mullite-type Al2Fe2Bi2O9 / HSE06 hybrid DFT / computed VBM–CBM gap 4.11 eV